Calculated properties

At the PBEsol (partly with r²SCAN force constants) + T-matrix and Boltzmann transport level, Cu at the Si position in zinc-blende silicon carbide (defect charge -1, spin moment 2 μB, concentration 1·10²⁰ cm⁻³, RTA solution at T = 300 K, neglecting scattering by free electrons and holes) (remark: the same calculation in r2SCAN missed its lab check on dopants that give free carriers; the defect's scattering is probably a little low; leaves out scattering by the defect's spin or reorientation; may not be converged in the phonon mesh; rough, as its electronic state depends on the k-points; sensitive to a small gap between the defect's levels) shows a vibrational frequency below which modes carry 50% of the phonon heat flux of 7.6 THz and a phonon mean free path ℓ at which the normalised accumulated κ is 50% of 46 nm.
At the LDA level, wurtzite AlN with 16.7% Mg and 16.7% Si on the cation sublattice ((0001) film, +1% biaxial strain, one Al32Mg8Si8N48 SQS, lowest-barrier unconstrained switching path found, 48 f.u.) (remark: not checked against measurements) shows a barrier height for polarization switching of 88.1 meV per formula unit.
At the r²SCAN+rVV10 level, wurtzite Al0.86B0.14N(0001) sandwiched between short-circuited Ti(0001) electrodes (8 cation planes, zigzag-ordered minority cations, hcp Ti matched to film, monodomain, layers counted from the P-tail interface) (remark: not checked against measurements; an electrode reconstructed; an interface reacted) shows a PDOS of cation plane 7 at the Fermi level of 0.0074 per eV per cation and a PDOS of cation plane 8 at the Fermi level of 0.037 per eV per cation.
According to CCSD(T)//ωB97X-D3(BJ), the ligand redistribution SiHCl3(g) + GeH4(g) → SiH2Cl2(g) + GeH3Cl(g) (remark: not checked against measurements; its basis overbinds saddles with such heavy atoms, so the barrier is probably too low) has an enthalpy of activation at 298 K (singlet pathway, from separated reactants) of 208.0 kJ mol⁻¹.
According to rev-vdW-DF2, the dissociation of adsorbed H2O into adsorbed OH and H on Cl-precovered Ir(111) (7.8 Cl atoms per nm²) (lateral cell area: 1.03 nm²) (remark: this method missed its lab check on clean surfaces' barriers; the layer rearranges into a higher form than its reference, and a lower one may exist; the search may have missed a lower arrangement of the layer) has an activation barrier relative to the adsorbed reactant of 1.52 eV, an activation energy of the reverse reaction from the separately adsorbed products of 0.37 eV, an Ea,app (from the gas-phase reactant) of 0.69 eV and a transition-state energy relative to that on the clean surface, both referenced to the gas phase of 0.43 eV.
According to LAK on r²SCAN geometries, an O atom (bonded to 1 In and 2 Ga at 1.82 to 2.10 Å) in amorphous In-Ga-Zn-O (In:Ga:Zn = 2:3:1) (sample 7, generated by quenching, no defect introduced) (remark: such values missed their lab check; a learned potential made the glass) has a C_Q (e²qQ/h) of ¹⁷O of 4.82 MHz.
At the LAK on r²SCAN geometries level, an O atom (bonded to 4 In at 2.10 to 2.37 Å) in a-In2O3 (sample 5, generated by quenching, no defect introduced) (remark: such values missed their lab check; a learned potential made the glass) shows a C_Q (e²qQ/h) of ¹⁷O of 1.67 MHz.
At the optB88-vdW//rev-vdW-DF2 level, MeCp-precovered Rh(111) (1.9 ligands/nm²) with adsorbed N2H4 (lateral cell area: 1.57 nm²) (remark: the same calculation in rev-vdW-DF2 missed its lab check on clean surfaces) shows an E_ads (negative if bound) of -1.18 eV.
According to HSE06, a Ga vacancy near the Si3N4 interface on both polar faces of Al0.25Ga0.75N (IF 1, metal-face (0001) Al0.25Ga0.75N against Si3N4, depth 5.8 Å in Al0.25Ga0.75N, NN: 4 N) (remark: one site in one model; this method missed its lab check) has a Fermi level position above the Al0.25Ga0.75N VBM where the stable charge state changes between 0 and -1 of 1.60 eV, an energy from the 0/-1 defect transition level up to the Al0.25Ga0.75N CBM of 2.12 eV, an Et − Ev (0/-1), a-Si3N4 of 0.77 eV, a conduction band minimum of amorphous Si3N4 minus the (0/-1) charge transition level of 3.67 eV, a Fermi level position above the Al0.25Ga0.75N VBM where the stable charge state changes between -1 and -2 of 1.96 eV and an energy from the -1/-2 defect transition level up to the Al0.25Ga0.75N CBM of 1.77 eV.
According to r2SCAN, yttrium at the Σ7 (321)[-111] symmetric tilt grain boundary in body-centered cubic molybdenum (Mo substitutional site, 2.0 Å off the boundary plane, 1 solute/0.93 nm²) (remark: this method missed its lab check) has a segregation energy relative to a substitutional site in bulk Mo (negative = favorable segregation) of -0.25 eV.
According to optB88-vdW//rev-vdW-DF2, SiI4 adsorbed on the Co/Si termination of CoSi2(110) (remark: the same calculation in rev-vdW-DF2 missed its lab check on binding energies) has an adsorption free energy in the harmonic approximation at 200 °C and 10 Pa of -0.01 eV, an adsorption free energy in the harmonic approximation at 300 °C and 10 Pa of 0.24 eV and an adsorption free energy in the harmonic approximation at 400 °C and 10 Pa of 0.50 eV.
At the r²SCAN+rVV10 level, Hf0.5Zr0.5O2 (polar orthorhombic Pca2₁) doped with Lu on 6.25% of the cation sublattice and charge-balanced by vacancies on 1.56% of O sites ((111) film, 0% biaxial strain, one Hf15Zr15Lu2O63 SQS, lowest-barrier unconstrained switching path found, 32 f.u.) shows a transition-state cell volume normalised by the number of cation sites of 33.64 Å³ and a calculated band gap (at the transition state) of 4.24 eV.
At the HSE06 level, the Sc–N complex (Sc_Al–N_i) in wurtzite aluminum nitride (most stable configuration of each charge state) (remark: not checked against measurements) shows a defect relaxation volume for q = 0 of 16.1 Å³, a dE_f/dε for biaxial strain in the (001) plane, tension positive, q = 0 of -420 meV/%, a dE_f/dε for uniaxial stress ∥ [100] (ε > 0 in tension, q = 0, min. over orientations) of -187 meV/% and a strain sensitivity of the defect formation energy under [100] uniaxial tensile stress, signed maximum over orientations (q = 0) of -130 meV/%.
According to LAK on r²SCAN geometries, a Zn atom (bonded to 4 O at 1.88 to 2.13 Å) in amorphous In-Ga-Zn-O (In:Ga:Zn = 3:1:1) (sample 8, generated by quenching, no defect introduced) (remark: such values missed their lab check; a learned potential made the glass; the sign means little, as η is near 1) has a ⁶⁷Zn quadrupolar coupling constant C_Q of 27.2 MHz.
According to harmonic transition-state theory on RPBE//rev-vdW-DF2, the reaction Ru(cymene)(chd)* + O* → Ru(cyclo[C(C(CH3)2)CHCHC(CH3)CHCH])(chd)* + OH* on Ru(0001) precovered with 5.0 O per nm² (1.59 nm² cell, chd: 1,3-cyclohexadiene, cymene: p-cymene) (remark: may be too fast, as any rise to the separated fragments isn't counted) has a log10 of the forward rate constant in s⁻¹ at 200 °C, per site at unit coverages of -12.0, a log10 of the forward rate constant in s⁻¹ at 300 °C, per site at unit coverages of -7.5 and a log10 of the forward rate constant in s⁻¹ at 400 °C, per site at unit coverages of -4.4.
At the r2SCAN level, an O atom (bonded to 2 In and 2 Zn; 2.98 Å from the defect) at an O vacancy (charge +2; the missing O was bonded to 2 In and 2 Zn; nearest metals Zn at 2.2 Å, In at 2.5 Å, Zn at 2.6 Å, In at 2.6 Å and Zn at 3.3 Å) in In-Zn-O in the amorphous phase (In:Zn at. ratio 1:2) (remark: such values missed their lab check; a learned potential made the glass) shows a C_Q (e²qQ/h) of ¹⁷O of 2.64 MHz and an EFG asymmetry parameter η of 0.38.
At the PBEsol level, amorphous Ru35Nb65 (a-Ru35Nb65) (melt-and-quench method) (remark: not fully relaxed; a learned potential made the glass) shows a Ru-to-closest-Ru separation (typ.) of 2.72 Å, a typical Ru–Nb distance (closest Nb to each Ru) of 2.55 Å and a Nb-to-closest-Nb separation (typ.) of 2.74 Å.
According to PBEsol on HSE06 geometries, the Fe–Zn complex (Fe_Ga–Zn_Ga) in monoclinic gallium oxide (charge -1, spin 5/2, on the Ga site with 4 O at a mean 1.84 Å and the Ga site with 6 O at a mean 2.00 Å, about C1 symmetry, nucleus: O with 2 Ga at 1.83 Å and 1 Fe at 1.97 Å, 1.97 Å from the atom with the most spin) has a ¹⁷O isotropic hyperfine coupling constant of -17.2 MHz, an axial component of the ¹⁷O hyperfine tensor, (A∥ − A_iso)/2 of -1.58 MHz, a ¹⁷O NQCC of 5.66 MHz and an atomic spin population (Voronoi partitioning) of 0.130 electrons.
According to PBEsol with a finer k-mesh on r²SCAN+rVV10 geometries, a polar Pca2_1 ZrO2(111) slab between the (0001) faces of two ruthenium electrodes shorted together (6 cation planes thick, hcp Ru strained to fit the film, abrupt single-domain model, polarization counted from cubic fluorite, with 1/2 H added for each outermost cation at its top interface, at the bottom electrode) (remark: the same calculation in r2SCAN+rVV10 missed its lab check; includes any change in the interface's bonding) has a ferroelectric modulation of the electron barrier height (polarisation away from minus towards the electrode) of -0.19 eV.
At the B2GP-PLYP-D3(BJ)//ωB97X-D3(BJ) level, the gas-phase ion-pair formation e⁻ + SeCl(NEt2) → SeCl⁻ + NEt2⁺ (rearranged) + e⁻ (remark: not checked against measurements) shows a 0 K thermochemical threshold energy of 5.05 eV.
At the r²SCAN+rVV10 level, BCl3 adsorbed on bare Re(0001) (coverage 0.95 per nm², reacted: split into BCl2 (on Re) and Cl (on Re), 1 B-Cl bond opened) (remark: this method missed its lab check; other products may be lower) shows a reactive adsorption energy E_ads vs. gas-phase adsorbate (more negative = stronger binding) of -2.66 eV.
According to HSE06, Hf on In's site next to Li on Zn's site in InGaZnO4 (space group P2/m) (Ga and Zn ordered in rows, charge +1, spin 1/2, on the In site with 6 O at a mean 2.19 Å, about C1 symmetry, nucleus: Ga with 5 O at 1.86 to 2.11 Å, 1.97 Å from the atom with the most spin, the higher in isotropic coupling's size of 2 such) (remark: the isotropic part lacks core polarization) has a ⁶⁹Ga A-tensor eigenvalue of least magnitude of -64.2 MHz, an intermediate-magnitude principal value of the ⁶⁹Ga hyperfine tensor of -66.0 MHz and a principal value of A(⁶⁹Ga) with the greatest magnitude of -68.2 MHz.
At the r²SCAN on HSE06 geometries level, the Mg–Mg complex (Mg_Al–Mg_Al) in sapphire (alumina) (charge -1, spin 1/2, about C1 symmetry, nucleus: O with 4 Al at 1.85 to 1.99 Å, 2.62 Å from the atom with the most spin) shows a ¹⁷O NQCC of 2.08 MHz and an atomic spin population (Voronoi partitioning) of 0.026 electrons.
According to LAK on r²SCAN geometries, a Ga atom (bonded to 4 O at 1.78 to 1.94 Å) in amorphous In-Ga-Zn-O (In:Ga:Zn = 1:4:1) (sample 6, generated by quenching, no defect introduced) (remark: such values missed their lab check; a learned potential made the glass) has a ⁷¹Ga quadrupole coupling constant (C_Q) of 24.2 MHz.
According to r²SCAN+rVV10, the etch step (*O)3Si(NH2) + HF(g) → (*O)3SiF + NH3(g) (HF replacing NH2) on α-cristobalite SiO2(101) surface with 4.9 NH2 groups per nm² (1.63 nm² slab model) (remark: the surface is metastable, as it has a lower form) has a ZPE correction to Ea (adsorbed state → TS) of -0.03 eV, a zero-point energy difference, transition state minus isolated reactants of 0.07 eV, a change in zero-point energy upon adsorption, before reaction of 0.1 eV and a ZPE contribution to the overall reaction energy (reactants and products both separated) of 0.04 eV.
At the ωB97X-D3(BJ) level, the ligand redistribution ReCl5(g) + Al(CH3)3(g) → Re(CH3)Cl4(g) + Al(CH3)2Cl(g) shows a new Re–C bond length in the first product of 2.05 Å, a Mayer bond index for the Re-C bond formed in the first product of 1.10, a partial atomic charge (Hirshfeld) on Re in product 1 of 0.47 e, a r_Al–Cl (new bond in product 2) of 2.11 Å, a Mayer bond order between the newly bonded Al and Cl atoms in the second product of 1.14 and a Hirshfeld charge on Al in the second product of 0.58 e.
At the r²SCAN-D4//ωB97X-D3(BJ) level, the gas-phase addition of BCl3 to Nb((CH3)3CN)(N(CH3)2)3 giving Nb(BCl2NC(CH3)3)(N(CH3)2)3Cl (remark: not checked against measurements) shows a H(TS) − ΣH(isolated starting reactants) at 298 K for step 1 of 2 on the singlet path of -5.3 kJ mol⁻¹.
According to HSE06, a N antisite on the B site in h-boron nitride (space group #194) (spin-polarized, total moment 0 μB at charge state 0 and 1 μB at charge state -1) (remark: a lower electronic state was found; the same atoms are lower as another defect; other motions may carry the capture; one vibration describes it poorly; from an extrapolated curve; such barriers missed their lab check, and real ones can be far lower) has a Marcus barrier for valence-band hole capture by the -1 charge state of 1.01 eV.
At the r2SCAN level, In at the Al position in vanadium aluminum carbide (space group #194) (remark: not checked against measurements) shows a solution energy of In relative to bulk In and bulk Al of 0.84 eV.
According to r²SCAN+rVV10, the etch step (*Ge)(*GeH)2GeBr + Br(g) → (*GeH)2GeBr2 + *Ge• (Br• breaking the Ge-Ge back bond) on Ge(110), with one H on each top Ge atom (1.36 nm² cell) (remark: without the halogen atom's spin-orbit coupling) has a change in zero-point energy from the separated reactants to the product of 0.01 eV.
At the optB88-vdW//rev-vdW-DF2 level, the reaction Ni(Me-amd)2(g) + 2 N2H4(g) → Ni(s) + 8 HCN(g) + 9 H2(g) (Me-amd: N,N'-dimethylacetamidinate) (remark: this method missed its lab check, putting depositions too far uphill) shows a ΔE_elec of reaction of 10.80 eV, a ΔG at 200 °C with each gas at 1 bar of -0.92 eV, a ΔG at 300 °C with each gas at 1 bar of -2.84 eV and a ΔG at 400 °C with each gas at 1 bar of -4.78 eV.
At the HSE06 level, O-site N with added H close to the a-HfO2/a-In2O3 interface (at a depth of 2.3 Å in amorphous In2O3 from interface 1) (remark: one site in one model; a metastable level; the glass itself may hold the carrier; the passivant doesn't stay bonded at the defect; includes a wider rearrangement of the stack; its depth differs with its charge; this method missed its lab check) shows an Et − Ev (+2/+1), a-In2O3 of 1.68 eV.